First-principles data

compound  symmetry  system  functional  remark  result  observed
carbon  -  B_C center in a sheet, +2% in-plane biaxial strain, 12.5% B doping  DFT-PBEsol  doubtful  net spin magnetisation per cell 0.112 μB; highest spin moment of any atom 0.012 μB  -
face-centered cubic elemental ruthenium(111)  -  film 6.6 angstroms in thickness  DFT-PBE  -  vacuum work function 5.03 eV  Ru (hexagonal close packed, P63/mmc): work function 4.71 eV
scheelite-type yttrium chromate(V)  -  (001)-oriented surface, film 11.1 angstroms in thickness  DFT-PBEsol  -  vacuum work function 4.84 eV  -
W3GeSi5  Fmm2, orthorhombic  vanadium dopant on a W site (next to 1 Ge and 9 Si), on 1 of 9 sublattice sites  r2SCAN+SOC  doubtful  D(E) averaged from about 0.4 eV below to about 0.4 eV above E_F 0.170 states/eV per atom  -
Cu4SrAs2  R-3m, rhombohedral  V_Sr⁰ center, pure-element reservoirs, 28-atom supercell  DFT-r2SCAN  -  formation energy E_f 2.93 eV  -
Ga3P2As  I-4m2, tetragonal  V_Ga⁰ center (next to 4 P), periodic cell with 30 atoms  DFT-PBE  doubtful  net spin magnetisation per cell 1.011 μB  -
Ti3S5Se  -  neutral S vacancy (site 2 of 5) in a sheet, 27-atom cell  DFT-PBEsol  -  D(E) averaged from about 0.4 eV below to about 0.4 eV above E_F 0.353 states/eV per atom  -
lithium gallium ditelluride  -  thin film exposing the (11-20) face, ~11 Å thick, indexed on the ordered crystal's axes, outermost Te replaced by S  HSEsol  -  calculated minimum direct energy gap 1.478 eV  -
NbWSe2Te2  P3m1, trigonal  V_Nb⁰ center, periodic cell with 24 atoms  optB88-vdW  -  D(E) averaged from about 0.4 eV below to about 0.4 eV above E_F 0.296 states/eV per atom  -
AlYScN3(11-20)  P3m1, trigonal  film 9.5 angstroms in thickness  DFT-PBE  -  E_vac − E_CBM 2.16 eV  -
PtCu3  P2/m  (100) surface, 4.2 Å film  DFT (LDA)  -  D(E) averaged from about 0.2 eV below to about 0.2 eV above E_F 0.708 states/eV per atom  -
CuPt-ordered GaAlAs2(11-20)  R3m, rhombohedral  film 4.0 angstroms in thickness  DFT-r2SCAN  doubtful: it includes the strain energy of another functional's geometry  surface energy per unit area 0.63 J/m²  -
GeBi2Te4  -  I_Te center (3-fold site) in a sheet, on 1 of 16 sublattice sites  DFT (LDA)  doubtful  vacuum work function 4.27 eV  -
wurtzite aluminum monophosphide(10-10)  P63mc, hexagonal  film 16.8 angstroms in thickness  DFT-PBE  -  avg. NN distance r_NN 2.356 Å; distance between the top and bottom atomic planes of the slab 15.01 Å; minimum distance between any two atoms 2.265 Å  -
MoWS2Te2  P3m1, trigonal  V_Te⁰ center (next to 3 Mo), pure-element reservoirs, 24-atom supercell  DFT-PBE  doubtful: it includes the strain energy of another functional's geometry  formation energy E_f 1.65 eV  -
SiC  Pmm2  H substituting for C (next to 4 C), under +2.4% of biaxial strain in the (010) plane, 1 in 16  TPSS  doubtful: it includes the strain energy of another functional's geometry  energy of substitution 1.94 eV  -
SiGeO4  Cmmm  (100) surface, 12.3 Å film  HSE06@PBE  -  calculated minimum direct energy gap 4.451 eV  -
ZrHf3N4  Pm-3m, cubic  -  DFT-PBEsol  -  mean atomic volume 11.5 Å3/atom  -
ZrHfSi2  Pmc21, orthorhombic  W_Hf center, x_W = 12.5%  DFT-PBEsol  -  D(E) averaged from about 0.4 eV below to about 0.4 eV above E_F 0.328 states/eV per atom  -
Tl2O  R-3m  sheet, 3 layers  r2SCAN+rVV10  -  IP 4.96 eV  -
Ga4InAs4Sb(11-20)  R3m, rhombohedral  film 8.3 angstroms in thickness  HSEsol  -  IP 5.26 eV  -
NbTaTiC3  P3m1, trigonal  Mo_Nb center, on 1 of 4 sublattice sites  DFT-PBE  -  D(E) averaged from about 0.4 eV below to about 0.4 eV above E_F 0.345 states/eV per atom  -
CoNiCu  I4mm  -  MACE-MPA-0 (machine-learned potential)  -  E_form 0.06 eV atom⁻¹  -
B2 CoHf(110)  Pm-3m, cubic  film 11.0 angstroms in thickness  rev-vdW-DF2  not the ground state  calculated energy gap 0.00 eV  -